Ni4 Ru8 Ti3 V1 (I4/mmm) | PBEsol | formation energy -0.27 eV per atom
Ga2 Lu1 Ni2 Sc3 (I4mm) | SevenNet-0 (machine-learned potential) | formation energy -0.57 eV per atom